First-principles data

* C11b-WSi2 (112)[1-10] STGB with interstitial B, one solute atom per 0.82 nm²: RPBE (remark: not checked against measurements) segregation energy from an interstitial site in bulk WSi2 (negative if bound) (most stable site) -1.88 eV